Relaxed structures from a DFT study of SiH3N(CH3)2 adsorbed on Si-terminated TaSi2(10-12) precovered with 7.9 CH3O per nm²

They can include metastable forms and reference structures, such as a clean host or a free molecule. Learned potentials proposed many of the starting structures, and made any amorphous part.

A slab (C14H45NO12Si61Ta27), relaxed in rev-vdW-DF2 with the first 45 atoms held:
160
Lattice="14.3049 0 0 -4.6427 10.6756 0 0 0 27.5" pbc="T T F"
Si 10.787 1.638 6
Si 6.519 2.264 6.038
Si -0.298 5.197 6
Si 9.74 5.822 6.038
Si 2.923 8.755 6
Si -1.344 9.381 6.038
Si 13.721 0.529 6.488
Si 2.636 4.087 6.488
Si 5.857 7.646 6.488
Ta 8.317 0.564 6.88
Si 4.068 1.101 6.86
Ta 11.538 4.123 6.88
Si 7.289 4.66 6.86
Ta 0.454 7.681 6.88
Si 10.509 8.218 6.86
Ta 0.257 3.004 7.31
Ta 3.478 6.563 7.31
Ta 6.698 10.121 7.31
Ta 1.67 0.107 7.74
Ta 4.891 3.665 7.74
Ta 8.112 7.224 7.74
Si 9.069 3.049 7.759
Si -2.015 6.607 7.759
Si 1.205 10.166 7.759
Si 12.182 1.921 8.132
Si 1.098 5.48 8.132
Si 4.319 9.038 8.132
Si 6.761 2.045 8.581
Si 2.493 2.671 8.62
Si 9.981 5.604 8.581
Si 5.714 6.229 8.62
Si -1.103 9.162 8.581
Si 8.935 9.788 8.62
Si 9.695 0.936 9.069
Si -1.389 4.494 9.069
Si 1.831 8.053 9.069
Si 0.042 1.508 9.442
Si 3.263 5.067 9.442
Si 6.483 8.625 9.442
Ta 4.291 0.971 9.461
Ta 7.512 4.53 9.461
Ta 10.733 8.088 9.461
Ta 10.536 3.411 9.891
Ta -0.548 6.97 9.891
Ta 2.672 10.528 9.891
Ta 11.955 0.508 10.326
Si 5.059 3.464 10.302
Ta 0.844 4.082 10.32
Ta 4.088 7.642 10.299
Si -2.826 10.548 10.304
Si 8.254 7.023 10.383
Si 8.175 2.311 10.685
Si 0.29 9.441 10.704
Si 11.411 5.886 10.776
Si 2.71 2.515 11.206
Si 12.754 3.114 11.203
Si 5.979 6.012 11.168
Si 4.914 10.182 11.206
Si 1.667 6.611 11.287
Si 9.132 9.525 11.258
Si 5.666 1.387 11.625
Si 8.988 4.943 11.654
Si -2.172 8.45 11.733
Ta 0.318 1.433 11.951
Ta 3.558 4.992 11.981
Ta 6.665 8.477 12
Si 10.401 1.888 12.124
Si -0.756 5.571 12.124
Si 2.454 8.967 12.108
Ta 3.32 0.307 12.311
Ta 6.524 3.772 12.446
Ta 9.842 7.35 12.527
Si 12.351 0.596 12.888
Ta 7.882 0.882 12.873
Si 0.824 3.891 12.939
Si 4.273 7.397 12.892
Ta 0.06 8.01 12.901
Ta 11.236 4.422 12.973
Si 4.15 2.741 13.201
Si -3.634 9.914 13.29
Si 8.861 3.195 13.368
Si 0.901 10.417 13.483
Si 6.779 6.417 13.663
Si 4.444 9.516 13.837
O 7.232 9.844 13.759
Si 13.082 2.688 13.887
H 6.639 4.786 13.995
Si 2.21 5.398 14.103
O 8.412 6.56 14.251
O 1.361 6.89 14.534
Si -2.885 7.228 14.604
H 7.916 1.168 14.733
Si 6.521 2.223 14.72
O 9.8 3.818 14.663
O -1.293 7.98 14.706
O -2.415 5.582 14.874
H 8.701 8.939 14.952
O -3.605 10.152 14.968
O 5.954 6.708 15.107
C 7.738 9.448 15.063
H 2.886 0.437 15.229
H -0.383 5.254 15.17
H 1.453 1.499 15.328
O -0.606 2.36 15.442
H 1.831 8.692 15.437
H 3.132 7.481 15.517
H 6.991 8.778 15.503
O 4.767 9.269 15.469
C 1.837 0.496 15.565
H 10.511 2.111 15.608
O 2.644 4.838 15.618
C 8.565 6.098 15.612
C 2.046 7.627 15.581
H 5.12 4.889 15.691
H -0.258 9.49 15.667
H 7.881 10.347 15.671
H 3.841 2.624 15.836
H 7.207 3.095 15.767
H 7.92 5.223 15.77
C -1.311 5.307 15.753
H 9.593 5.79 15.769
N 5.483 1.291 15.887
C 10.115 3.105 15.862
C -0.894 8.635 15.932
C 5.465 5.844 16.114
O 10.83 7.657 16.119
H 9.115 0.507 16.266
H -1.482 4.352 16.257
H 8.285 6.902 16.308
H 1.111 3.648 16.385
H 10.87 3.682 16.41
H 2.288 10.514 16.353
H 9.205 3.001 16.474
H -1.22 6.099 16.507
H -1.784 8.986 16.46
C 4.853 10.185 16.541
H 12.183 1.499 16.614
C 4.49 2.115 16.567
H 4.607 6.331 16.602
H 1.692 7.302 16.572
H -0.332 7.936 16.567
H 1.809 0.341 16.658
C 13.225 1.856 16.666
C 1.798 4.452 16.692
C 6.24 0.521 16.863
H 6.235 5.646 16.881
H 5.901 10.28 16.873
H 13.861 1.014 16.989
H 1.204 5.302 17.075
H 3.865 1.49 17.226
H 4.965 2.899 17.2
H -1.031 2.639 17.448
H 10.863 5.993 17.401
C 10.893 7.099 17.407
H 4.261 9.802 17.389
H 6.835 1.167 17.549
H 2.44 4.091 17.512
H 0.909 10.597 17.486
H -2.493 7.409 17.939
H 10.027 7.456 17.989

A slab (C14H45NO12Si61Ta27), relaxed in rev-vdW-DF2 with the first 45 atoms held:
160
Lattice="14.3049 0 0 -4.6427 10.6756 0 0 0 27.5" pbc="T T F"
Si 10.787 1.638 6
Si 6.519 2.264 6.038
Si -0.298 5.197 6
Si 9.74 5.822 6.038
Si 2.923 8.755 6
Si -1.344 9.381 6.038
Si 13.721 0.529 6.488
Si 2.636 4.087 6.488
Si 5.857 7.646 6.488
Ta 8.317 0.564 6.88
Si 4.068 1.101 6.86
Ta 11.538 4.123 6.88
Si 7.289 4.66 6.86
Ta 0.454 7.681 6.88
Si 10.509 8.218 6.86
Ta 0.257 3.004 7.31
Ta 3.478 6.563 7.31
Ta 6.698 10.121 7.31
Ta 1.67 0.107 7.74
Ta 4.891 3.665 7.74
Ta 8.112 7.224 7.74
Si 9.069 3.049 7.759
Si -2.015 6.607 7.759
Si 1.205 10.166 7.759
Si 12.182 1.921 8.132
Si 1.098 5.48 8.132
Si 4.319 9.038 8.132
Si 6.761 2.045 8.581
Si 2.493 2.671 8.62
Si 9.982 5.604 8.581
Si 5.714 6.229 8.62
Si -1.103 9.162 8.581
Si 8.935 9.788 8.62
Si 9.695 0.936 9.069
Si -1.389 4.494 9.069
Si 1.831 8.053 9.069
Si 0.042 1.508 9.442
Si 3.263 5.067 9.442
Si 6.483 8.625 9.442
Ta 4.291 0.971 9.461
Ta 7.512 4.53 9.461
Ta 10.733 8.088 9.461
Ta 10.536 3.411 9.891
Ta -0.548 6.97 9.891
Ta 2.672 10.528 9.891
Si 5.035 3.441 10.314
Ta 0.854 4.05 10.297
Si 8.298 7.048 10.346
Ta 4.061 7.63 10.32
Si -2.829 10.555 10.341
Ta 11.946 0.555 10.358
Si 8.122 2.329 10.669
Si 11.382 5.872 10.737
Si 0.33 9.43 10.776
Si 9.182 9.573 11.119
Si 4.9 10.092 11.093
Si 2.701 2.446 11.205
Si 12.778 3.083 11.209
Si 5.931 6.045 11.201
Si 1.688 6.672 11.166
Si 5.688 1.41 11.649
Si -2.166 8.487 11.655
Si 8.879 4.976 11.767
Si 10.206 2.011 12.001
Ta 3.498 5.008 11.997
Ta 6.756 8.511 12
Ta 0.259 1.296 12.055
Si -0.762 5.515 12.114
Si 2.511 9.006 12.149
Ta 3.407 0.27 12.369
Ta 6.505 3.851 12.396
Ta 9.833 7.412 12.531
Ta 7.881 0.831 12.816
Si 1.173 4.176 12.808
Ta 11.155 4.395 12.937
Ta 0.066 8 12.936
Si 4.44 7.529 13.101
Si 4.152 2.719 13.181
Si 12.203 1.797 13.289
Si 5.707 10.565 13.314
Si 7.35 6.429 13.351
Si 8.703 3.144 13.494
Si -3.377 9.802 13.58
Si 8.44 9.871 13.554
O 0.732 2.764 13.695
Si -2.216 6.942 13.737
Si 1.975 6.32 13.777
O 6.421 5.21 14.213
O 8.748 6.591 14.382
Si 0.22 10.674 14.509
O 6.595 0.493 14.577
O 9.699 3.914 14.686
O 11.948 5.409 14.737
O 4.251 7.634 14.797
O 0.403 9 14.899
C 0.905 2.533 15.105
H 1.6 1.696 15.239
O 8.15 9.732 15.227
O -3.113 10.098 15.244
H -0.342 5.216 15.286
O 1.965 5.84 15.412
H 6.088 8.463 15.379
H -0.075 2.264 15.523
H 3.639 4.606 15.457
H 1.277 3.448 15.58
C 6.413 4.796 15.577
H 5.62 4.042 15.688
C -1.35 5.013 15.677
C 5.042 8.362 15.719
H 8.275 0.669 15.769
H 3.738 2.396 15.773
H 10.676 2.424 15.788
C 9.002 6.774 15.779
C 7.188 0.805 15.858
C 10.031 3.305 15.943
H -1.46 3.938 15.877
H 7.376 4.335 15.851
H 10.09 6.827 15.906
H 4.634 9.378 15.874
H -2.313 8.313 15.978
O 4.419 0.449 16.071
H 12.336 0.906 16.064
H 6.975 1.854 16.122
C 3.026 5.237 16.124
H 8.538 7.71 16.125
H 1.939 8.335 16.144
H 6.204 5.658 16.23
C 0.845 8.46 16.16
H 8.62 5.917 16.348
H 0.383 7.474 16.288
C -2.829 9.233 16.321
C 8.258 10.656 16.288
H 13.951 0.245 16.488
H 9.107 2.992 16.456
H 6.791 0.142 16.635
C 4.001 1.688 16.581
H 10.555 4.05 16.556
H -1.493 5.584 16.612
H 3.675 6.005 16.575
H 5.022 7.833 16.69
H -3.754 8.941 16.848
H 2.606 4.609 16.93
H 0.532 9.141 16.962
H -2.158 9.757 17.021
H 3.113 1.543 17.222
H 4.802 2.147 17.194
H 7.822 10.194 17.191
H 5.25 10.137 18.33
H 10.613 1.819 18.396
H 6.856 2.93 18.714
H 6.141 0.576 18.86
H 8.579 3.333 18.94
N 8.132 1.272 18.979
Si 9.786 0.763 19.05
H 2.729 9.981 19.068
C 7.775 2.654 19.262
C 7.092 0.328 19.365
H 7.584 2.836 20.34
H 10.323 0.562 20.441
H 6.899 0.328 20.458

A slab (C12H36O12Si60Ta27), relaxed in rev-vdW-DF2 with the first 45 atoms held:
147
Lattice="14.3049 0 0 -4.6427 10.6756 0 0 0 27.5" pbc="T T F"
Si 10.787 1.638 6
Si 6.519 2.264 6.038
Si -0.298 5.197 6
Si 9.74 5.822 6.038
Si 2.923 8.755 6
Si -1.344 9.381 6.038
Si 13.721 0.529 6.488
Si 2.636 4.087 6.488
Si 5.857 7.646 6.488
Ta 8.317 0.564 6.88
Si 4.068 1.101 6.86
Ta 11.538 4.123 6.88
Si 7.289 4.66 6.86
Ta 0.454 7.681 6.88
Si 10.509 8.218 6.86
Ta 0.257 3.004 7.31
Ta 3.478 6.563 7.31
Ta 6.698 10.121 7.31
Ta 1.67 0.107 7.74
Ta 4.891 3.665 7.74
Ta 8.112 7.224 7.74
Si 9.069 3.049 7.759
Si -2.015 6.607 7.759
Si 1.205 10.166 7.759
Si 12.182 1.921 8.132
Si 1.098 5.48 8.132
Si 4.319 9.038 8.132
Si 6.761 2.045 8.581
Si 2.493 2.671 8.62
Si 9.981 5.604 8.581
Si 5.714 6.229 8.62
Si -1.103 9.162 8.581
Si 8.935 9.788 8.62
Si 9.695 0.936 9.069
Si -1.389 4.494 9.069
Si 1.831 8.053 9.069
Si 0.042 1.508 9.442
Si 3.263 5.067 9.442
Si 6.483 8.625 9.442
Ta 4.291 0.971 9.461
Ta 7.512 4.53 9.461
Ta 10.733 8.088 9.461
Ta 10.536 3.411 9.891
Ta -0.548 6.97 9.891
Ta 2.672 10.528 9.891
Si 5.039 3.442 10.307
Ta 0.861 4.057 10.312
Ta 4.059 7.639 10.291
Si -2.827 10.553 10.325
Ta 11.949 0.554 10.372
Si 8.3 7.04 10.355
Si 8.127 2.332 10.68
Si 11.386 5.864 10.719
Si 0.315 9.428 10.758
Si 2.713 2.449 11.201
Si 12.796 3.109 11.18
Si 5.925 6.045 11.221
Si 1.678 6.649 11.162
Si 9.174 9.563 11.164
Si 4.942 10.195 11.167
Si 5.683 1.415 11.636
Si -2.157 8.496 11.661
Si 8.887 4.958 11.767
Ta 0.308 1.326 12.037
Si 10.224 1.863 12.02
Ta 3.511 4.973 11.97
Ta 6.704 8.514 12.039
Si -0.766 5.509 12.111
Si 2.493 9.011 12.144
Ta 3.408 0.27 12.368
Ta 6.515 3.848 12.393
Ta 9.86 7.379 12.512
Ta 7.859 0.805 12.809
Si 1.198 4.24 12.851
Ta 11.162 4.409 12.943
Si 4.28 7.42 12.875
Ta 0.083 8.02 12.937
Si 12.269 1.877 13.185
Si 4.175 2.707 13.175
Si 7.397 6.431 13.358
Si 8.737 3.088 13.462
Si -3.554 9.812 13.473
Si 8.164 10.094 13.568
O 0.777 2.794 13.703
Si -2.195 6.919 13.725
Si 4.988 9.76 13.739
Si 2.051 6.425 13.791
O 6.461 5.21 14.224
O 8.805 6.567 14.382
Si 4.853 0.023 14.526
O 6.553 0.521 14.626
O 9.751 3.839 14.662
O -2.331 5.405 14.76
O 0.352 9.021 14.918
C 1.064 2.543 15.091
O -3.165 10.131 15.103
H 1.813 1.746 15.157
H -0.288 5.298 15.219
H 3.883 4.764 15.304
O 8.087 9.95 15.255
O 2.249 6.056 15.437
O 5.037 9.525 15.414
H 5.252 7.458 15.547
H 0.137 2.21 15.576
H 1.421 3.47 15.56
C 6.59 4.743 15.569
C -1.266 5.001 15.632
H 10.428 2.149 15.703
H -1.298 3.908 15.746
H 5.915 3.883 15.687
C 9.056 6.915 15.749
H 3.928 2.508 15.806
H 7.622 4.423 15.774
H 8.148 0.366 15.945
C 7.149 0.818 15.913
H 12.458 1.226 15.93
C 10.085 3.178 15.896
H 8.95 8 15.878
H -2.507 8.309 15.893
H 7.225 1.911 16.021
C 3.295 5.327 16.05
H 10.082 6.595 15.981
O 4.321 0.476 16.06
C 5.507 8.379 16.103
H 6.6 8.425 16.229
C 0.787 8.495 16.188
H 1.886 8.47 16.224
C -2.884 9.302 16.211
C 12.787 0.233 16.287
H 6.299 5.54 16.271
H 0.408 7.471 16.279
H 10.872 3.758 16.391
H 8.354 6.393 16.413
H 9.195 3.148 16.544
C 4.075 1.751 16.598
H -1.405 5.489 16.613
H 3.964 6.012 16.596
H 13.814 0.325 16.681
H 6.527 0.41 16.72
H 2.867 4.615 16.778
H -3.788 9.152 16.827
H -2.103 9.787 16.816
H 0.384 9.131 16.987
H 5.018 8.342 17.092
H 7.47 10.59 17.101
H 3.164 1.713 17.22
H 4.918 2.076 17.237
